Computed values

| Crystal | Space group | System | Method | Remark | Result | measured |
|---|---|---|---|---|---|---|
| BaCaSn2O6 | Pmn2_1 | - | TM | - | calculated width of the largest electronic gap close to EF 2.077 eV; calculated E_gap (HOMO-LUMO) 2.077 eV | - |
| ZB InP | - | Au at the In position, 1-in-16 replacement | optB86b-vdW | - | calculated width of the largest electronic gap close to EF 0.232 eV; calculated E_gap (HOMO-LUMO) 0.000 eV | undoped InP (F-43m): band gap = 1.35 eV (300 K) |
| Ti2Fe3As2 | R3m | Y at the Ti position (13-fold site), x_Y = 12.5% | DFT-HSE06 | - | calculated width of the largest electronic gap close to EF 1.419 eV; calculated E_gap (HOMO-LUMO) 0.000 eV | - |
| KH8N3 | C222_1 | C at the N position (3-fold site), 1-in-18 replacement | OFR2 | doubtful | calculated width of the largest electronic gap close to EF 1.285 eV | - |
| Hf4ZrSSe9 | P3m1 | - | DD-RSH-CAM | - | calculated width of the largest electronic gap close to EF 1.126 eV; calculated E_gap (HOMO-LUMO) 1.126 eV | - |
| In2BP3 | I-4m2 | - | DFT-HSE06 | - | calculated width of the largest electronic gap close to EF 1.041 eV; calculated E_gap (HOMO-LUMO) 1.041 eV | - |
| Cd2ZnS2Se | Cm | neutral S vacancy (next to 4 Cd), simulation box of 24 atoms | B1WC | - | calculated width of the largest electronic gap close to EF 2.051 eV; calculated E_gap (HOMO-LUMO) 2.051 eV | - |
| CsNaSb | I4/mmm | - | DFT-HSE06 | doubtful | calculated width of the largest electronic gap close to EF 0.443 eV; calculated E_gap (HOMO-LUMO) 0.443 eV | - |
| SiO2 | P6_322 | Mg at the Si position, 1-in-12 replacement | DFT-HSE06 | - | calculated width of the largest electronic gap close to EF 5.724 eV; calculated E_gap (HOMO-LUMO) 0.778 eV; cell spin magnetic moment 2 μB; largest local spin magnetic moment μ_spin 0.447 μB | undoped SiO2 (quartz, P3121): band gap = 9.0 eV (approximate) |
| glaserite-type Rb3LuP2O8 | - | neutral P vacancy, simulation box of 42 atoms | DFT-HSE06 | - | calculated width of the largest electronic gap close to EF 3.167 eV; calculated E_gap (HOMO-LUMO) 1.490 eV; cell spin magnetic moment 1 μB; largest local spin magnetic moment μ_spin 0.574 μB | - |
| In6AlSb7 | I-4m2 | - | DFT-HSE06 | - | calculated width of the largest electronic gap close to EF 0.506 eV; calculated E_gap (HOMO-LUMO) 0.506 eV | - |
| Ca4PdN2 | Cmcm | Sc at the Ca position (4-fold site), 1-in-16 replacement | DFT-HSE06 | - | calculated width of the largest electronic gap close to EF 0.345 eV; calculated E_gap (HOMO-LUMO) 0.000 eV | - |